DFT results

* shorted metal-insulator-metal capacitor with MoSi2(110) electrodes and a wurtzite Al0.86Sc0.14N(0001) dielectric, 8 cation planes thick, ordered alloy with zigzag chains of the rarer cation, tetragonal MoSi2 strained to fit the film, abrupt single-domain model, at the interface that the polarization points toward: r²SCAN+rVV10 (remark: not checked against measurements; the electrode is strained by up to 7.5%; an electrode reconstructed) area-normalised count of contacts from film scandium to electrode silicon 3.3 per nm², length of the shortest contact between scandium in the film and silicon in the electrode 2.72 angstrom, average length of interfacial contacts between Sc atoms of the film and Si atoms of the electrode 2.79 angstrom, area-normalised count of contacts from film scandium to electrode molybdenum 3.3 per nm², length of the shortest contact between scandium in the film and molybdenum in the electrode 3.30 angstrom, average length of interfacial contacts between Sc atoms of the film and Mo atoms of the electrode 3.49 angstrom